First-principles data

| Compound | Functional | Remark | Standard reduction potential vs. SHE [V] |
|---|---|---|---|
| the aqueous half-reaction [MoO2F(OH)(H2O)2] + e⁻ ⇌ [MoOF(OH)3(H2O)]⁻ | PBE0-D3(BJ)/SMD//B3LYP-D4 with 12 explicit outer waters | the method's mean absolute error on like measurements is 0.19 V | -0.07 |
| reduction [TiOCl3(H2O)2]⁻ + H⁺ + e⁻ = [TiCl3(OH)(H2O)2]⁻ in aqueous solution | ωB97M-V/SMD//B3LYP-D4 with 12 explicit outer waters | the method's mean absolute error on like measurements is 0.19 V | 0.35 |
| half-cell reaction [VOCl2(OH)(H2O)]⁻(aq) + H2O + H⁺(aq) + e⁻ ⇌ [VCl2(OH)2(H2O)2]⁻(aq) in water | ωB97M-V/C-PCM//B3LYP-D4 with no outer waters | the same calculation in ωB97M-V/SMD missed its lab check | 0.33 |
| the aqueous half-reaction [Ru(NH3)6(H2O)]⁴⁺ + e⁻ ⇌ [Ru(NH3)6]³⁺ + H2O | ωB97M-V/C-PCM//B3LYP-D4 with no outer waters and a literature proton hydration energy | the same calculation in ωB97M-V/SMD missed its lab check | 3.23 |
| aqueous half-reaction [GeCl(OH)3] + 2 H⁺ + 2 e⁻ ⇌ [GeCl(OH)(H2O)] + H2O | PBE0-D3(BJ)/SMD//B3LYP-D4 with 12 explicit outer waters | the method's mean absolute error on like measurements is 0.19 V | -0.18 |
| half-cell reaction [Ni(NH3)4(H2O)2]³⁺(aq) + e⁻ ⇌ [Ni(NH3)4(H2O)2]²⁺(aq) | r2SCAN-D4/SMD//B3LYP-D4 with no outer waters and a literature proton hydration energy | the same calculation in ωB97M-V/SMD missed its lab check; the method's mean absolute error on like measurements is 0.26 V | 1.35 |
| the aqueous half-reaction [TiOCl2(OH)2]²⁻ + H2O + H⁺ + e⁻ ⇌ [TiCl2(OH)3(H2O)]²⁻ | PBE0-D3(BJ)/SMD//B3LYP-D4 with no outer waters | the same calculation in ωB97M-V/SMD missed its lab check; the method's mean absolute error on like measurements is 0.38 V | -0.55 |
| aqueous half-reaction [TiOF3(OH)]²⁻ + H⁺ + e⁻ ⇌ [TiF3(OH)2]²⁻ | LC-ωPBE-D3(BJ)/SMD//B3LYP-D4 with no outer waters | the same calculation in ωB97M-V/SMD missed its lab check; the method's mean absolute error on like measurements is 0.44 V | -0.58 |
| the aqueous half-reaction [Cu(NH3)3(H2O)3]³⁺ + e⁻ ⇌ [Cu(NH3)3(H2O)2]²⁺ + H2O | ωB97M-V/C-PCM//B3LYP-D4 with no outer waters and a literature proton hydration energy | the same calculation in ωB97M-V/SMD missed its lab check | 3.31 |